Task: estimate the r2SCAN+rVV10 result for antipolar Pbca HfO2 co-doped with 3.12% Y on the cation sublattice and 1.56% H on the anion sublattice (stress-free, one quasi-random Hf31YO63H cell).
Answer: effective coordination number of H 3.0 and mean bond length of H 2.143 Å

Task: estimate the r2SCAN+rVV10 result for cation–anion co-doped tetragonal ZrO2 (P42/nmc) with Sc on 3.12% of cation sites and H on 1.56% of anion sites (stress-free, one quasi-random Zr31ScO63H cell).
Answer: effective coordination number of H 2.8 and mean bond length of H 2.160 Å